When Si (silicon) (Fd-3m, cubic) (in uniaxial strain normal to (100), lateral lattice held) is calculated with r2SCAN, the volume change at 1.2% tensile strain is 1.2 %, the volume change at 3% tensile strain is 3.0 %, the volume change at 6% tensile strain is 6.0 %, the volume change at 9% tensile strain is 9.0 %, the volume change at 12% tensile strain is 12.0 % and the volume change at 15% tensile strain is 15.0 %. When the reaction Mo(CO)6 → Mo(CO)5* + CO at a full inhibitor layer of HCOOH (bound by HCOOH + OH* → CHO2* + H2O; 4.1 per nm²) on amorphous SiO<sub>2</sub> surface with an OH density of 4.1 nm⁻² (1.45 nm² cell, gas at 10 Pa) is calculated with transition-state theory on rev-vdW-DF2//r2SCAN+rVV10 (remark: not checked against measurements; an unconfirmed saddle; one patch of a glass that a learned potential made; the slab has a lower form; with estimated vibrations), the log10(k/s⁻¹) from the adsorbed state at 250 °C is -1.4.